crystal & symmetry & system & method & magnetic moment per atom [μB/atom] \\
\hline
S2 Te2 V1 W1 & P3m1, trigonal & +4.5% (0001) biaxial strain & HSE03 & 0.19 \\
Cu4GeSiO8 & I-4 & - & PBEsol & 0.21 \\
Sc1 Si5 V5 & C2/m, monoclinic & - & PBE & 0.00 \\
iron(II) sulfide (FeS) & F-43m, cubic & - & LDA (VWN) & 0.00 \\